First-principles data

crystal & space group & case & method & remark & result \\
\hline
monoclinic ZrO2 & P21/c & F on O's site next to Sr on Zr's site, charge -1, on the O site with 3 Zr at 2.05 to 2.16 Å, atom: F with 2 Zr at 2.09 to 2.23 Å, 1 Sr at 2.31 Å and 3 O at 2.45 to 2.69 Å, part of the defect & PBEsol ΔSCF on r2SCAN geometries & such values missed their lab check, which had only other elements & F 1s core-level binding energy shift relative to substitutional F on the O site in charge state +1 -0.61 eV \\
Al$_2$O$_3$(0001) (α phase, clean surface) & - & F atom (in F3S; bonded to S; F-S 1.60 Å) of reacted SF4 (split into F3S (on O) and F (on Al)), coverage 0.73 per nm² & r2SCAN ΔSCF on r2SCAN+rVV10 geometries & not checked against measurements; other products may be lower & core-level F 1s binding-energy shift relative to F bonded to S in gaseous SF$_4$, a mean over 4 such atoms -1.88 eV; ΔBE_i(F 1s) vs. gas-phase SF$_4$ (F bonded to S), mean over 4 such atoms -0.36 eV; ΔE$_{FS}$(F 1s) relative to the mean over 4 F atoms bonded to S in gaseous SF$_4$ -1.52 eV \\
hydroxylated ($\bar{1}$11) surface of monoclinic HfO$_2$ with 2.3 terminal and 2.3 bridging OH groups per nm² & - & F atom (bonded to C, and to Hf of the surface) of intact adsorbed CF2, coverage 0.76 per nm² & HSE06 ΔSCF on r2SCAN+rVV10 geometries & not checked against measurements; at best metastable, as a reacted form is lower; a bond of the surface opens & F 1s core-level shift (CLS) from the line of F bound to C in gas-phase CF$_2$ -4.60 eV \\
am-SiO$_2$ with a surface concentration of 4.1 Si-CH$_3$ moieties per nm² & - & F atom (bonded to C of the surface) of reacted ClF3 (split into ClF (with no bond to the surface), CH3F (with CH3 from the slab, with no bond to the surface) and F (on Si)), coverage 0.69 per nm² & HSE06 ΔSCF on r2SCAN+rVV10 geometries & not checked against measurements; one small patch, and a learned potential made the glass; other products may be lower & core-level F 1s binding-energy shift relative to F bonded to Cl in gaseous ClF$_3$, a mean over 3 such atoms -1.97 eV \\
MgO & Fm-3m & B on Mg's site next to F on O's site, charge 0, atom: F with 3 Mg at 1.86 to 1.98 Å, part of the defect & HSE06 ΔSCF on r2SCAN geometries & such values missed their lab check, which had only other elements & F 1s core-level binding energy shift relative to substitutional F on the O site in charge state +1 -2.03 eV \\
uncovered (0001) face of cobalt & - & F atom (bonded to C; one of 3 alike) of intact adsorbed CF3COOH, coverage 1.19 per nm² & PBEsol ΔSCF on r2SCAN+rVV10 geometries & not checked against measurements & ΔBE(F 1s) vs. F bonded to C in CF$_3$COOH(g) (adsorbate-free surface work function Φ added) -1.94 eV \\
clean (10$\bar{1}$0) surface of wurtzite ZnO & - & F atom (in F5W; bonded to W; F-W 1.87 Å) of the adsorbed product of the step WF6 → WF5* + F*, coverage 0.75 per nm² & HSE06 ΔSCF on r2SCAN+rVV10 geometries & not checked against measurements; the product may have lower forms; less sure, as electrons probably drifted into a level that the hole pulls down & F 1s core-level shift (CLS) from the line of F bound to W in gas-phase WF$_6$ -3.00 eV \\
AlN(10$\bar{1}$0) slab with each top Al terminated by a single OH and each top N by a single H & - & F atom (bonded to W, and to Al of the surface; accepting an H bond from N) of intact adsorbed WF6, coverage 1.08 per nm² & HSE06 ΔSCF on r2SCAN+rVV10 geometries & not checked against measurements; the surface is metastable, as it has a lower form; partly dissociated, with a bond stretched by over 18%; at best metastable, as a reacted form is lower; a bond of the surface opens & F 1s core-level shift (CLS) from the line of F bound to W in gas-phase WF$_6$ -2.57 eV \\
bare (0001) β-Si$_3$N$_4$ & - & F atom (bonded to Si of the surface; one of 2 alike) of reacted CHF3 (split into CHF (on N) and 2 × F (on Si)), coverage 0.67 per nm² & HSE06 ΔSCF on r2SCAN+rVV10 geometries & not checked against measurements; the surface is metastable, as it has a lower form; other products may be lower & F 1s core-level shift (CLS) from the line of F bound to C in gas-phase CHF$_3$ -3.30 eV \\
bare amorphous InGaZnO$_4$ substrate & - & F atom (in ClF2; bonded to Cl, and to In of the surface) of reacted ClF3 (split into ClF2 (on In and O) and F (on Zn)), coverage 0.86 per nm² & PBEsol ΔSCF on r2SCAN+rVV10 geometries & not checked against measurements; one small patch, and a learned potential made the glass; other products may be lower; less sure, as electrons probably drifted into a level that the hole pulls down & core-level F 1s binding-energy shift relative to F bonded to Cl in gaseous ClF$_3$, a mean over 3 such atoms -2.30 eV \\